Q: What does HSE06 give for the (001) surface of Ti2Rh (Cmcm) (6.5 Å film) (remark: doubtful: it includes the strain energy of another functional's geometry)?
A: The E_surf is 2.15 J m⁻².